Calculated properties

| Compound | Space group | Case | Method | Energy gap E_g of the r²SCAN calculation used as input to G₀W₀ [eV] |
|---|---|---|---|---|
| triclinic CuWO4 | P-1 | start: r²SCAN | DFT (r2SCAN) | 1.16 |